First-principles data

rhombohedral TiTa3Mg4N8 in R-3m, rhombohedral, N-site C (next to 3 Mg, 2 Ta and 1 Ti), 1 out of 16; HSE06; ΔE_sub: 2.0 eV
trigonal InSc4YN6 in P3m1, trigonal, Sc-site Cd (site 3 of 4), 1 out of 12; PET-MAD-S 1.6+D3(BJ) (machine-learned potential); ΔE_sub: 5.7 eV
tetragonal Ni2HfSi2 in I4/mmm, tetragonal, Hf-site Ca, 1 out of 5; HSE06 (remark: doubtful: it includes the strain energy of another functional's geometry); ΔE_sub: 1.2 eV
triclinic Zn2La13 in P-1, triclinic, Zn-site Au, 1 out of 4; HSE06 (remark: doubtful: it includes the strain energy of another functional's geometry); ΔE_sub: -0.9 eV
orthorhombic GaIrY in Pnma, orthorhombic, Y-site Ti, 1 out of 8; PBEsol; ΔE_sub: 1.0 eV
rhombohedral Sc7Cl12 in R-3, rhombohedral, Sc-site Y (6-fold site), 1 out of 14; BLYP (remark: doubtful: it includes the strain energy of another functional's geometry); ΔE_sub: -0.2 eV
delafossite copper aluminum oxide in R-3m, rhombohedral, Al-site Co, 1 out of 16; r2SCAN+rVV10 (remark: doubtful: it includes the strain energy of another functional's geometry); ΔE_sub: 4.6 eV
trigonal Zn5MgTe6 in P3m1, trigonal, Zn-site Ga (site 2 of 5), 1 out of 15; LDA (remark: doubtful: it includes the strain energy of another functional's geometry); ΔE_sub: 0.7 eV